α-titanium, monovacancy adjacent to Re on a lattice site, in the most stable geometry along its diffusion pathway by PBEsol (remark: a rival form or path lies close; this method missed its lab check) → lowest principal value of the elastic dipole (positive if it expands the crystal) -16.7 eV, middle principal value of the elastic dipole (positive if it expands the crystal) -11.6 eV, highest principal value of the elastic dipole (positive if it expands the crystal) 2.5 eV
beta-Si3N4 [P63/m], Mn on Si's site, in its lowest form at each charge by HSE06 (remark: the supercell may bias an open shell's anisotropy; not checked against measurements) → lowest principal value of the elastic dipole (positive if it expands the crystal) (charge 0) 3.1 eV, middle principal value of the elastic dipole (positive if it expands the crystal) (charge 0) 4.6 eV, highest principal value of the elastic dipole (positive if it expands the crystal) (charge 0) 13.6 eV
low quartz (silicon dioxide), Al dopant on a Si site, most favourable atomic arrangement for each defect charge by r2SCAN (remark: not checked against measurements) → lowest principal value of the elastic dipole (positive if it expands the crystal) (charge -1, Fermi level at the valence band top) 0.9 eV, middle principal value of the elastic dipole (positive if it expands the crystal) (charge -1, Fermi level at the valence band top) 1.4 eV, highest principal value of the elastic dipole (positive if it expands the crystal) (charge -1, Fermi level at the valence band top) 4.0 eV
monoclinic ZrO2 [P21/c], Bi on Zr's site, in its lowest form at each charge by HSE06 (remark: not checked against measurements) → lowest principal value of the elastic dipole (positive if it expands the crystal) (charge +1, Fermi level at the valence band top) 0.2 eV, middle principal value of the elastic dipole (positive if it expands the crystal) (charge +1, Fermi level at the valence band top) 4.2 eV, highest principal value of the elastic dipole (positive if it expands the crystal) (charge +1, Fermi level at the valence band top) 7.3 eV
diamond cubic silicon, Zr at an interstitial site, most favourable atomic arrangement for each defect charge by HSE06 (remark: the spin is unsure) → lowest principal value of the elastic dipole (positive if it expands the crystal) (charge +2, Fermi level at the valence band top) 10.4 eV, middle principal value of the elastic dipole (positive if it expands the crystal) (charge +2, Fermi level at the valence band top) 10.4 eV, highest principal value of the elastic dipole (positive if it expands the crystal) (charge +2, Fermi level at the valence band top) 11.9 eV
monoclinic IGZO [P2/m], vacancy on the Zn sublattice adjacent to a vacancy on the O sublattice, cation-ordered supercell, global-minimum configuration found per charge state by DD-r²SCAN (remark: not checked against measurements) → lowest principal value of the elastic dipole (positive if it expands the crystal) (charge 0) -3.8 eV, middle principal value of the elastic dipole (positive if it expands the crystal) (charge 0) 0.6 eV, highest principal value of the elastic dipole (positive if it expands the crystal) (charge 0) 6.1 eV
monoclinic HfO2 [P21/c], Mo on Hf's site, in its lowest form at each charge by HSE06 (remark: the supercell may bias an open shell's anisotropy; not checked against measurements) → lowest principal value of the elastic dipole (positive if it expands the crystal) (charge -1, Fermi level at the valence band top) -1.8 eV, middle principal value of the elastic dipole (positive if it expands the crystal) (charge -1, Fermi level at the valence band top) 1.7 eV, highest principal value of the elastic dipole (positive if it expands the crystal) (charge -1, Fermi level at the valence band top) 7.4 eV
3C-SiC [F-43m], F on C's site, in its lowest form at each charge by r2SCAN (remark: not checked against measurements) → lowest principal value of the elastic dipole (positive if it expands the crystal) (charge +3, Fermi level at the valence band top) 5.2 eV, middle principal value of the elastic dipole (positive if it expands the crystal) (charge +3, Fermi level at the valence band top) 7.9 eV, highest principal value of the elastic dipole (positive if it expands the crystal) (charge +3, Fermi level at the valence band top) 7.9 eV
wurtzite AlN [P63mc], In on Al's site, in its lowest form at each charge by DD-r²SCAN (remark: not checked against measurements) → lowest principal value of the elastic dipole (positive if it expands the crystal) (charge 0) 11.9 eV, middle principal value of the elastic dipole (positive if it expands the crystal) (charge 0) 11.9 eV, highest principal value of the elastic dipole (positive if it expands the crystal) (charge 0) 12.1 eV
alpha-aluminum oxide [R-3c], P dopant on an O site, most favourable atomic arrangement for each defect charge by DD-r²SCAN (remark: not checked against measurements) → lowest principal value of the elastic dipole (positive if it expands the crystal) (charge +1, Fermi level at the valence band top) 13.8 eV, middle principal value of the elastic dipole (positive if it expands the crystal) (charge +1, Fermi level at the valence band top) 26.7 eV, highest principal value of the elastic dipole (positive if it expands the crystal) (charge +1, Fermi level at the valence band top) 41.9 eV
bixbyite indium(III) oxide, C at an interstitial site, in the most stable geometry along its diffusion pathway by PBEsol (remark: a rival form or path lies close; not checked against measurements) → lowest principal value of the elastic dipole (positive if it expands the crystal) (charge +4, Fermi level at the valence band top) 18.7 eV, middle principal value of the elastic dipole (positive if it expands the crystal) (charge +4, Fermi level at the valence band top) 24.3 eV, highest principal value of the elastic dipole (positive if it expands the crystal) (charge +4, Fermi level at the valence band top) 25.6 eV
beta-gallium(III) oxide, vacancy on the O sublattice adjacent to a Li dopant on a Ga site, most favourable atomic arrangement for each defect charge by HSE06 (remark: not checked against measurements) → lowest principal value of the elastic dipole (positive if it expands the crystal) (charge 0) -1.1 eV, middle principal value of the elastic dipole (positive if it expands the crystal) (charge 0) 3.3 eV, highest principal value of the elastic dipole (positive if it expands the crystal) (charge 0) 4.5 eV
wurtzite gallium(III) nitride [P6_3mc], Cr dopant on a Ga site, most favourable atomic arrangement for each defect charge by r2SCAN (remark: not checked against measurements) → lowest principal value of the elastic dipole (positive if it expands the crystal) (charge +1, Fermi level at the valence band top) -2.8 eV, middle principal value of the elastic dipole (positive if it expands the crystal) (charge +1, Fermi level at the valence band top) 0.9 eV, highest principal value of the elastic dipole (positive if it expands the crystal) (charge +1, Fermi level at the valence band top) 0.9 eV